Simulation summary

We ran HSE on the V_{Hf} defect in baddeleyite-type HfO₂ (total magnetization (μB): 1 for q = -3, 0 for q = -4) (remark: one charge is never the lowest (negative U); such energies were too low in their lab check) and found that its vertical luminescence energy for conduction-band electron capture, initial defect charge -3 is 2.15 eV and its E_opt (vertical), electron photoionization to the conduction band from charge -4 is 5.07 eV.